crystal  space group  case  functional  remark  result
VCoSi  F-43m  under biaxial strain of +2% in the (001) plane  r2SCAN  doubtful  average high-frequency dielectric constant 25.00; orientationally averaged refractive index in the long-wavelength limit 5.000
Hg2SO4  P2/c  -2% biaxial strain in the (001) plane  rev-vdW-DF2  -  theoretical band gap 1.92 eV